Simulation summary

| Crystal | Space group | Case | Theory | Result |
|---|---|---|---|---|
| Al5Au3Mg | Imm2 | - | GGA-PBEsol | average volume per atom 18.5 Å3/atom |
| BiSb (bismuth antimonide) | Pnma | (0 0 1) face | r²SCAN+D4 | specific surface energy 0.29 J m⁻² |